{"compound": "rhombohedral Tl3InCl4", "space_group": "R-3m, No. 166", "method": "r²SCAN+rVV10", "remark": "without LO-TO splitting", "highest-frequency Γ mode without LO–TO splitting [cm^-1]": 143}
{"compound": "rhombohedral Sr2Mg17", "space_group": "R-3m, No. 166", "method": "DFT (PBEsol)", "ρ [g/cm³]": 2.03, "electronic DOS g(EF) [per eV per atom]": 0.49}
{"compound": "cubic LiIrSn2", "space_group": "Fm-3m, No. 225", "system": "wavelength: 633, thickness: 10", "method": "DFT (PBEsol)", "chroma in the L*a*b* color space": 5, "solar absorptance of a flat surface [%]": 47, "T_vis (daylight, 10 nm thick film) [%]": 22, "width of the photon-energy interval showing hyperbolic behaviour [eV]": 0.00, "reflectance difference between polarizations at 633 nm [points]": 0, "mean absorption cross section per unit volume of a small sphere in water at wavelengths from 400 to 700 nm [μm² per μm³]": 10.5}
{"compound": "hexagonal TaMoSe4", "space_group": "P-6m2, No. 187", "method": "DFT (r2SCAN)", "highest magnetic moment on any atom [Bohr magnetons]": 0.38, "spontaneous magnetization [T]": 0.07, "absolute spin polarisation at the Fermi level [%]": 34, "E(lowest non-FM order) − E(FM) [meV per magnetic atom]": 0.0}